Calculated properties

α-molybdenum monoboride by DFT (r2SCAN) -> density 8.61 g/cm³, cohesive energy 6.44 eV/atom, states at Fermi level 0.31 per eV per atom [lab value: density = 8.77 g/cm³ (tetragonal, X-ray density)]
NaBaInTeO6 in P-6c2 by DFT (r2SCAN) -> density 5.66 g/cm³, energy above competing phases 105 meV/atom, cohesive energy 4.34 eV/atom
ZnGaSnSb3 in P2, no spin by r2SCAN+rVV10 -> density 5.66 g/cm³, cohesive energy 2.86 eV/atom, states at Fermi level 0.014 per eV per atom
LiInGe2 in P6_3/mmc by DFT (r2SCAN) -> density 5.10 g/cm³, energy above competing phases 165 meV/atom, cohesive energy 3.01 eV/atom, states at Fermi level 0.28 per eV per atom
ErHfZnSi2 in Pmmn by DFT (r2SCAN) -> density 8.66 g/cm³, energy above competing phases 54 meV/atom, states at Fermi level 0.36 per eV per atom
Ba2TiSiP4 in C2 by DFT (r2SCAN) -> density 3.74 g/cm³, energy above competing phases 62 meV/atom, cohesive energy 4.41 eV/atom
ScAs3Se6 in R-3m by r2SCAN+rVV10 -> density 5.47 g/cm³, energy above competing phases 133 meV/atom, cohesive energy 3.42 eV/atom, states at Fermi level 0.02 per eV per atom
half-Heusler TaIrGe by DFT (r2SCAN) -> density 13.82 g/cm³, energy above competing phases -194 meV/atom, cohesive energy 6.99 eV/atom